When M-carbon (C) [C2/m, No. 12] is calculated with AM05, the calculated maximum gap around the Fermi energy is 3.452 eV and the calculated HOMO-LUMO gap is 3.452 eV. When C (diamond, Fd-3m) is measured, the band gap is 5.45 eV (undoped).
When Y2HfO5 (yttrium hafnium oxide) [C2/c, No. 15] is calculated with LC-ωPBE, the calculated maximum gap around the Fermi energy is 11.65 eV and the calculated HOMO-LUMO gap is 11.65 eV.